Computed values

Si-F bond cleavage in Si(SiH3)3-F (cluster model of halogen-etched Si) by aqueous OH⁻, 2 added explicit waters, c(etchant) = 1 mol/L, along the associative path by DLPNO-CCSD(T)/CBS//B3LYP-D4 plus ωB97M-V/SMD solvation (remark: this method missed its lab check) => Gibbs free energy of association of the separated reactants into the reactant complex at 25 °C 34.3 kJ/mol, Gibbs free energy of the intermediate (adduct) relative to the separated reactants at 25 °C -21.5 kJ/mol, Gibbs free energy of TS2 (Si–F bond cleavage) relative to the separated reactants at 25 °C -7.7 kJ/mol, Gibbs free energy change from the separated reactants to the product complex at 25 °C -45.9 kJ/mol
the aqueous cleavage of the Si-O bond of Si(OH)3-OH by HF, 2 further explicit waters, etchant at 1 mol/L, associative path by r2SCAN-D4/SMD//B3LYP-D4 (remark: this method missed its lab check) => Gibbs free energy of association of the separated reactants into the reactant complex at 25 °C 16.4 kJ/mol, free energy of TS1 with respect to the isolated reactants at 25 °C (Si–F formation with 2 H transfers) 56.1 kJ/mol, ΔG(INT1, adduct) at 25 °C relative to separated reactants 41.1 kJ/mol, Gibbs energy ΔG of the 2nd intermediate (addition complex) relative to the infinitely separated reactants at 25 °C 17.9 kJ/mol, relative Gibbs energy of TS3 (Si-O scission, 25 °C, separated reactants = 0) 20.8 kJ/mol, Gibbs free energy change from the separated reactants to the product complex at 25 °C -8.0 kJ/mol
aqueous-phase Ge–H bond breaking induced by HF2⁻ in the Ge(GeH3)2(SiH3)–H cluster representing SiGe, adduct-free direct pathway, 1 M etchant, 3 added explicit waters by ωB97M-V/C-PCM//B3LYP-D4 (remark: this method missed its lab check) => Gibbs free energy of association of the separated reactants into the reactant complex at 25 °C 39.5 kJ/mol, ΔG‡ vs. separated reactants (Ge–F formation, Ge–H cleavage, H transfer, 25 °C) 141.5 kJ/mol, Gibbs free energy change from the separated reactants to the product complex at 25 °C 30.7 kJ/mol
aqueous oxidation of the Si-H bond of Si(SiH3)(CH3)(OH)-H (a cluster model of silicon with carbon) by H2O2, reactants plus 3 explicit H2O, etchant conc. 1 M, multistep oxidative route by LC-ωPBE-D3(BJ)/SMD//B3LYP-D4 (remark: this method missed its lab check) => Gibbs free energy of association of the separated reactants into the reactant complex at 25 °C 25.3 kJ/mol, Gibbs free energy of the intermediate (adduct) relative to the separated reactants at 25 °C 95.8 kJ/mol, Gibbs free energy of TS2 (H–O formation, Si–H and O–O cleavage, H transfer) relative to the separated reactants at 25 °C 131.0 kJ/mol, Gibbs free energy change from the separated reactants to the product complex at 25 °C -428.0 kJ/mol
aqueous cleavage of the Ge-Si bond of GeH-Si at a corner of a ten-atom cage cut from silicon and capped with H, as on a (111) face, with Si elsewhere (a cluster model of SiGe) by HF, adduct-free direct pathway, 1 M etchant, 3 added explicit waters by LC-ωPBE-D3(BJ)/SMD//B3LYP-D4 (remark: this method missed its lab check) => Gibbs free energy of association of the separated reactants into the reactant complex at 25 °C 27.1 kJ/mol, free energy of activation (ΔG‡) measured from the separate reactants for Ge-Si bond rupture accompanied by Ge-F bond formation and hydrogen transfer at 25 °C 198.6 kJ/mol, Gibbs free energy change from the separated reactants to the product complex at 25 °C 53.4 kJ/mol
attack of OH⁻, accompanied by N(CH3)4⁺, that cleaves the Si–O bond of Si(OH)F2-OSiH3 (a molecular model of SiO2) in water, 1 M pre-complexed etchant, +3 explicit H2O, associative route by ωB97M-V/C-PCM//B3LYP-D4 (remark: this method missed its lab check) => Gibbs free energy of association of the separated reactants into the reactant complex at 25 °C -48.2 kJ/mol, free energy of TS1 with respect to the isolated reactants at 25 °C (Si–O formation with 2 H transfers) -3.9 kJ/mol, Gibbs free energy of the intermediate (adduct) relative to the separated reactants at 25 °C -72.2 kJ/mol, Gibbs free energy of TS2 (Si–O bond cleavage) relative to the separated reactants at 25 °C -12.8 kJ/mol, Gibbs free energy change from the separated reactants to the product complex at 25 °C -45.4 kJ/mol
the aqueous cleavage of the Si-N bond of Si(NH2)F2-NH2 (a cluster model of silicon nitride) by water (helped by H3PO4), 3 further explicit waters, etchant at 1 mol/L, associative path by LC-ωPBE-D3(BJ)/SMD//B3LYP-D4 (remark: this method missed its lab check) => Gibbs free energy of association of the separated reactants into the reactant complex at 25 °C 20.4 kJ/mol, Gibbs energy of activation for TS1 measured from the separated reactants (Si-O formation and H transfer, 25 °C) 28.0 kJ/mol, ΔG(INT1, adduct) at 25 °C relative to separated reactants -17.8 kJ/mol, ΔG‡(TS2, H transfer) measured from the separated reactants at 25 °C -17.9 kJ/mol, Gibbs energy ΔG of the 2nd intermediate (addition complex) relative to the infinitely separated reactants at 25 °C -57.4 kJ/mol, relative Gibbs energy of the third transition state (Si-O bond formation, 25 °C, separated reactants = 0) -37.1 kJ/mol
aqueous cleavage of the Si-O bond of Si(OH)-O at a corner of the cube Si8O12, whose other corners bear H (a cluster model of SiO2) by HF with H3O⁺, 1 M pre-complexed etchant, +3 explicit H2O, associative route by ωB97M-V/C-PCM//B3LYP-D4 (remark: this method missed its lab check) => Gibbs free energy of association of the separated reactants into the reactant complex at 25 °C 43.9 kJ/mol, Gibbs energy of activation for TS1 measured from the separated reactants (Si-F formation and H transfer, 25 °C) 95.1 kJ/mol, ΔG(INT1, adduct) at 25 °C relative to separated reactants 31.3 kJ/mol, Gibbs energy ΔG of the 2nd intermediate (addition complex) relative to the infinitely separated reactants at 25 °C 64.4 kJ/mol, Gibbs energy of the third activated complex (breaking of the Si-O bond and transfer of H) minus that of the separated reactants at 25 °C 71.9 kJ/mol, Gibbs free energy change from the separated reactants to the product complex at 25 °C 15.9 kJ/mol
OH⁻-mediated cleavage of the Si–O bond of SiF2-O in cyclic SiF2O(SiH2O), a molecular model of strained SiO2, in water, 3 added explicit waters, c(etchant) = 1 mol/L, along the associative path by ωB97M-V/SMD//B3LYP-D4 (remark: this method missed its lab check) => Gibbs free energy of association of the separated reactants into the reactant complex at 25 °C 36.1 kJ/mol, Gibbs free energy of the intermediate (adduct) relative to the separated reactants at 25 °C -120.6 kJ/mol, Gibbs free energy of TS2 (Si–O bond cleavage) relative to the separated reactants at 25 °C -114.1 kJ/mol, Gibbs free energy change from the separated reactants to the product complex at 25 °C -179.1 kJ/mol
aqueous-phase hydrolysis of the Ge-Si linkage by H3O⁺ in the GeH2(SiH3)-SiH3 cluster representing SiGe, adduct-free direct pathway, 1 M etchant, 3 added explicit waters by LC-ωPBE-D3(BJ)/SMD//B3LYP-D4 (remark: this method missed its lab check) => Gibbs free energy of association of the separated reactants into the reactant complex at 25 °C 34.4 kJ/mol, relative Gibbs energy of the TS at 25 °C (Ge-O formation, Ge-Si cleavage and 2 H transfers, separated reactants = 0) 210.9 kJ/mol, Gibbs free energy change from the separated reactants to the product complex at 25 °C 42.0 kJ/mol
the aqueous cleavage of the Si-N bond of Si(OH)3-NH2 (a cluster model of silicon nitride) by H2PO4⁻, 3 further explicit waters, etchant at 1 mol/L, associative path by ωB97M-V/SMD//B3LYP-D4 (remark: this method missed its lab check) => Gibbs free energy of association of the separated reactants into the reactant complex at 25 °C 11.6 kJ/mol, ΔG_TS1 relative to the sum of the isolated reactants (Si–O bond making, T = 25 °C) 22.0 kJ/mol, Gibbs free energy of the intermediate (adduct) relative to the separated reactants at 25 °C -35.3 kJ/mol, Gibbs free energy of TS2 (Si–N bond cleavage) relative to the separated reactants at 25 °C -8.6 kJ/mol, Gibbs free energy change from the separated reactants to the product complex at 25 °C -49.7 kJ/mol
NH3-mediated Si–N bond cleavage in the SiF3-NHSiH3 cluster model of SiN_x in water, 3 added explicit waters, c(etchant) = 1 mol/L, along the associative path by DLPNO-CCSD(T)/CBS//B3LYP-D4 plus ωB97M-V/SMD solvation (remark: this method missed its lab check) => Gibbs free energy of association of the separated reactants into the reactant complex at 25 °C 51.2 kJ/mol, ΔG(INT1, adduct) at 25 °C relative to separated reactants -24.9 kJ/mol, ΔG‡(TS2, H transfer) measured from the separated reactants at 25 °C 11.8 kJ/mol, Gibbs energy ΔG of the 2nd intermediate (addition complex) relative to the infinitely separated reactants at 25 °C -8.7 kJ/mol, relative Gibbs energy of the third transition state (Si-N bond formation, 25 °C, separated reactants = 0) 24.1 kJ/mol, Gibbs energy ΔG at 25 °C of the third intermediate (an adduct) referenced to infinitely separated reactants -28.9 kJ/mol
HF-mediated Sn–O bond scission in the SnO2 model cluster Sn(OH)3-OSn(OH)3 in water, with 3 extra explicit water molecules and 1 M etchant, route where the new group first attaches to the metal by ωB97M-V/SMD//B3LYP-D4 (remark: this method missed its lab check; includes the metal's uptake of water; the metal may hold too few waters; forms with a further bridge, which can be much lower, were left out) => Gibbs free energy of association of the separated reactants into the reactant complex at 25 °C -74.2 kJ/mol, free energy of TS1 with respect to the isolated reactants at 25 °C (Sn–F formation with 2 H transfers) -57.3 kJ/mol, G(intermediate) − G(separated reactants) at 25 °C (bond intact, new non-aqua ligand on the metal) -115.9 kJ/mol, Gibbs free energy of TS2 (Sn–O bond cleavage) relative to the separated reactants at 25 °C -67.0 kJ/mol, Gibbs free energy change from the separated reactants to the product complex at 25 °C -85.3 kJ/mol
splitting of the Ge–H bond in Ge(GeH3)3–H (a cluster mimicking Ge) on reaction with HF under aqueous conditions, adduct-free direct pathway, 1 M etchant, 3 added explicit waters by ωB97M-V/SMD//B3LYP-D4 (remark: this method missed its lab check) => Gibbs free energy of association of the separated reactants into the reactant complex at 25 °C 24.9 kJ/mol, ΔG‡ vs. separated reactants (Ge–F formation, Ge–H cleavage, H transfer, 25 °C) 148.5 kJ/mol, Gibbs free energy change from the separated reactants to the product complex at 25 °C 19.8 kJ/mol
HF-mediated In–As bond scission in the InAs model cluster InCl2(H2O)-AsH2 in water, with 3 extra explicit water molecules and 1 M etchant, route where the new group first attaches to the metal by ωB97M-V/C-PCM//B3LYP-D4 (remark: this method missed its lab check; includes the metal's uptake of water; the metal may hold too few waters) => Gibbs free energy of association of the separated reactants into the reactant complex at 25 °C 16.8 kJ/mol, Gibbs energy of activation for TS1 measured from the separated reactants (In-F formation and H transfer, 25 °C) 28.5 kJ/mol, relative Gibbs energy of intermediate 1 (bond intact, new group other than H2O on the metal center, 25 °C, separated reactants = 0) 17.4 kJ/mol, ΔG‡(TS2, H transfer) measured from the separated reactants at 25 °C 85.7 kJ/mol, relative Gibbs energy ΔG of INT2 (bond uncleaved, incoming non-water group bound to the metal, 25 °C, separated reactants as zero) 15.7 kJ/mol, Gibbs free energy change from the separated reactants to the product complex at 25 °C 18.4 kJ/mol
oxidation of the Si–H bond in SiHF2-H by peracetic acid in aqueous solution, reactants plus 3 explicit H2O, etchant conc. 1 M, multistep oxidative route by r2SCAN-D4/SMD//B3LYP-D4 (remark: this method missed its lab check) => Gibbs free energy of association of the separated reactants into the reactant complex at 25 °C 25.1 kJ/mol, Gibbs energy of activation for TS1 measured from the separated reactants (Si-O formation and H transfer, 25 °C) 18.3 kJ/mol, Gibbs free energy of the intermediate (adduct) relative to the separated reactants at 25 °C 16.0 kJ/mol, Gibbs free energy of TS2 (H–O formation, Si–H and O–O cleavage, H transfer) relative to the separated reactants at 25 °C 22.5 kJ/mol, Gibbs free energy change from the separated reactants to the product complex at 25 °C -436.9 kJ/mol
the aqueous cleavage of the Si-C bond of Si(OH)3-CH=CH2 (a cluster model of a low-k film, as made or after a plasma) by acid hydrolysis with H3O⁺, 3 further explicit waters, etchant at 1 mol/L, direct path with no adduct by LC-ωPBE-D3(BJ)/SMD//B3LYP-D4 (remark: this method missed its lab check; probably too high, as the hydronium must stay beside the bond) => Gibbs free energy of association of the separated reactants into the reactant complex at 25 °C 29.4 kJ/mol, Gibbs free energy change from the isolated reactants to the first transition state, which involves hydrogen transfer, at 25 °C 142.9 kJ/mol, Gibbs energy change on forming the intermediate (bond not yet broken) from the isolated reactants at 25 °C 95.9 kJ/mol, Gibbs energy of the second transition state relative to the separated reactants (Si-O forms and Si-C breaks, 25 °C) 103.9 kJ/mol, Gibbs free energy change from the separated reactants to the product complex at 25 °C -51.6 kJ/mol
the aqueous cleavage of the Ga-O bond of Ga(OH)2(H2O)-OGa(OH)2(H2O) (a cluster model of Ga2O3) by HF, 3 further explicit waters, etchant at 1 mol/L, a path on which the metal first binds the new group by PBE0-D3(BJ)/SMD//B3LYP-D4 (remark: this method missed its lab check; includes the metal's uptake of water; the metal may hold too few waters; forms with a further bridge, which can be much lower, were left out) => Gibbs free energy of association of the separated reactants into the reactant complex at 25 °C -14.2 kJ/mol, ΔG_TS1 relative to the sum of the isolated reactants (Ga–F bond making, T = 25 °C) 17.9 kJ/mol, G(intermediate) − G(separated reactants) at 25 °C (bond intact, new non-aqua ligand on the metal) -29.1 kJ/mol, Gibbs free energy of TS2 (Ga–O bond cleavage) relative to the separated reactants at 25 °C 6.7 kJ/mol, Gibbs free energy change from the separated reactants to the product complex at 25 °C -21.1 kJ/mol
Si–N bond cleavage by aqueous HF2⁻ in the silicon nitride cluster model Si(NH2)2F-NHSiH3, 3 added explicit waters, c(etchant) = 1 mol/L, along the associative path by DLPNO-CCSD(T)/CBS//B3LYP-D4 plus ωB97M-V/SMD solvation (remark: this method missed its lab check) => Gibbs free energy of association of the separated reactants into the reactant complex at 25 °C 26.0 kJ/mol, ΔG_TS1 relative to the sum of the isolated reactants (Si–F bond making, T = 25 °C) 46.0 kJ/mol, ΔG(INT1, adduct) at 25 °C relative to separated reactants -36.3 kJ/mol, G(TS2) − ΣG(isolated reactants) for the Si–F bond-forming step at 25 °C 16.1 kJ/mol, Gibbs energy ΔG of the 2nd intermediate (addition complex) relative to the infinitely separated reactants at 25 °C -12.6 kJ/mol, G_rel of the 3rd TS (H transfer, T = 25 °C, zero at separated reactants) 8.4 kJ/mol
aqueous cleavage of the Si-H bond of Si(SiH3)3-H (a cluster model of silicon) by F⁻ with NH4⁺, 1 M pre-complexed etchant, +3 explicit H2O, associative route by ωB97M-V/SMD//B3LYP-D4 (remark: this method missed its lab check) => Gibbs free energy of association of the separated reactants into the reactant complex at 25 °C 24.0 kJ/mol, ΔG_TS1 relative to the sum of the isolated reactants (Si–F bond making, T = 25 °C) 70.8 kJ/mol, Gibbs free energy of the intermediate (adduct) relative to the separated reactants at 25 °C 61.4 kJ/mol, G(TS2) − G(separated reactants) for the Si–H bond-breaking and H-transfer step at 25 °C 100.5 kJ/mol, Gibbs free energy change from the separated reactants to the product complex at 25 °C 6.3 kJ/mol
wet-etch step in which aqueous HF2⁻ breaks the Si-Ge bond of the SiGe cluster model SiH(GeH3)(SiH3)-GeH3, 3 added explicit waters, c(etchant) = 1 mol/L, along the associative path by PBE0-D3(BJ)/SMD//B3LYP-D4 (remark: this method missed its lab check) => Gibbs free energy of association of the separated reactants into the reactant complex at 25 °C 32.3 kJ/mol, ΔG_TS1 relative to the sum of the isolated reactants (Si–F bond making, T = 25 °C) 67.4 kJ/mol, ΔG(INT1, adduct) at 25 °C relative to separated reactants 63.4 kJ/mol, G_rel of intermediate 2 after bond scission and attachment of a new group to the center (25 °C, reference: separated reactants) 95.9 kJ/mol, Gibbs free energy change at 25 °C from the separated reactants to the third transition state (2 H transfers) 107.4 kJ/mol, Gibbs free energy change from the separated reactants to the product complex at 25 °C -3.5 kJ/mol
the aqueous cleavage of the Si-Cl bond of SiCl3-Cl by HF2⁻, 3 further explicit waters, etchant at 1 mol/L, associative path by PBE0-D3(BJ)/SMD//B3LYP-D4 (remark: this method missed its lab check) => Gibbs free energy of association of the separated reactants into the reactant complex at 25 °C 36.8 kJ/mol, ΔG_TS1 relative to the sum of the isolated reactants (Si–F bond making, T = 25 °C) 51.9 kJ/mol, Gibbs free energy of the intermediate (adduct) relative to the separated reactants at 25 °C -17.8 kJ/mol, Gibbs free energy of TS2 (Si–Cl bond cleavage) relative to the separated reactants at 25 °C -5.3 kJ/mol, Gibbs free energy change from the separated reactants to the product complex at 25 °C -72.8 kJ/mol
HF attack on cluster-modeled low-k organosilicate (Si(CH3)2F-OSiH3) in water with Si-O bond rupture, 3 added explicit waters, c(etchant) = 1 mol/L, along the associative path by PBE0-D3(BJ)/SMD//B3LYP-D4 (remark: this method missed its lab check) => Gibbs free energy of association of the separated reactants into the reactant complex at 25 °C 28.9 kJ/mol, free energy of TS1 with respect to the isolated reactants at 25 °C (Si–F formation with 2 H transfers) 68.6 kJ/mol, Gibbs free energy of the intermediate (adduct) relative to the separated reactants at 25 °C 70.8 kJ/mol, ΔG‡ of the second TS (Si–O scission with H transfer, 25 °C) measured from the separated reactants 71.6 kJ/mol, Gibbs free energy change from the separated reactants to the product complex at 25 °C 23.5 kJ/mol
the aqueous cleavage of the Si-N bond of Si(NH2)(OH)2-N(SiH3)2 (a cluster model of silicon nitride) by HF2⁻, 3 further explicit waters, etchant at 1 mol/L, associative path by PBE0-D3(BJ)/SMD//B3LYP-D4 (remark: this method missed its lab check) => Gibbs free energy of association of the separated reactants into the reactant complex at 25 °C 4.3 kJ/mol, ΔG_TS1 relative to the sum of the isolated reactants (Si–F bond making, T = 25 °C) 41.6 kJ/mol, ΔG(INT1, adduct) at 25 °C relative to separated reactants -5.1 kJ/mol, G(TS2) − ΣG(isolated reactants) for the Si–F bond-forming step at 25 °C 27.3 kJ/mol, Gibbs energy ΔG of the 2nd intermediate (addition complex) relative to the infinitely separated reactants at 25 °C -10.9 kJ/mol, Gibbs energy ΔG at 25 °C of the third intermediate (an adduct) referenced to infinitely separated reactants 41.8 kJ/mol